When TiMoS₄ (#187) is calculated with GGA-PBE (remark: doubtful), the density of states within about 0.4 eV of the Fermi level is 0.205 states/eV per atom.
We ran DFT-LDA on a neutral C interstitial (Cᵢ) in Zr₃O (#182) (24-atom supercell) and found that its density of states within about 0.4 eV of the Fermi level is 0.706 states/eV per atom.
When a N substitutional on C (N(C)) in V₂CSi (#166) (14.3% N-doped) is calculated with GGA-PBE, the density of states within about 0.4 eV of the Fermi level is 0.897 states/eV per atom.
We ran GGA-PBEsol on a neutral Si vacancy defect (Vac(Si)) (next to 5 Si, 3 Ta and 2 W) in TaWSi₄ (#65) (36-atom supercell) and found that its density of states within about 0.4 eV of the Fermi level is 0.337 states/eV per atom.